PdNiSn2 (Pmn21)
functional: PET-OMat-S (machine-learned potential)
ΔEf: -0.33 eV per atom